Calculated properties

## orthorhombic gallium monoxide (GaO) [#44], uniaxially strained by +0.5% along [010]
HSE results
computed lowest direct bandgap: 2.828 eV

## tetragonal Hf4RhPd [#123]
GGA-PBEsol results
lowest optical-branch frequency at the BZ center (negative for an imaginary mode): 57.59 cm-1
phonon-limited basal-plane resistivity at 300 K: 22.85 μΩ cm
phonon contribution to the c-axis resistivity at 300 K: 36.13 μΩ cm
λ: 0.433
electron mean free path λ (300 K): 5.348 nm